Computed values

Compound & Symmetry & System & Functional & Remark & Result \\
\hline
gas-phase dissociation GeCl3(NEt2)⁺ → GeCl3 + NEt2⁺ (rearranged) & - & - & ωB97M-V//ωB97X-D3(BJ) & not checked against measurements; the ion is at best metastable & ΔE of dissociation at 0 K -0.13 eV \\
wurtzite ZnO & P63mc & interstitial H, charge +1, C3v symmetry, atom: the defect's H, with 1 O as neighbours & r2SCAN & - & largest principal self-force constant with all other atoms frozen 47.8 eV/Å²; self-force constant along the middle principal axis with the rest of the lattice frozen 1.25 eV/Å²; self-force constant along the softest principal axis with the rest of the lattice frozen 1.22 eV/Å²; E$_{ZP}$(H) − E$_{ZP}$(D) in the harmonic approximation 83 meV \\
a 5-atom Ru cluster on α-cristobalite SiO2(101) with 4.9 single silanols per nm² & - & lowest heaped or upright form & r2SCAN+rVV10 & may include a change of the surface itself & r$_{min}$(Ru-Ru) within the cluster 2.24 Å; closest contact with a surface O atom 2.24 Å; net Bader charge of the cluster 0.03 e; net Hirshfeld spin moment of the cluster 2.1 μ_B; E$_{adh}$, frozen free-cluster reference (positive = bound) 2.29 eV \\
Hf(OMe)4 adsorbed on bare Cu(111) & - & associative (non-dissociative) adsorption at 1.14 nm⁻² & r2SCAN+rVV10 & this method missed its lab check; counts from the monomer, though the vapour can be largely dimers & ΔE$_{ads}$ (negative means binding) -1.42 eV \\